{"formula": "TiMo2Fe2Ru4Zn2Sb", "sg": "I4/mmm, #139", "case": "u: 7.6, double counting: fixed, bands: pbesol, kelvin: 600", "xc": "PBEsol+DMFT at 600 K with U = 7.6 eV and a fixed double counting, paramagnetic", "paramagnet's gap by DMFT [eV]": 0.0, "mass enhancement by DMFT": 1.84, "electronic heat capacity coefficient γ by DMFT, per formula unit [mJ/(mol K²)]": 29.1, "paramagnet's largest lasting local moment along one axis by DMFT [μB]": 0.63, "largest instantaneous local moment along one axis by DMFT [μB]": 1.90}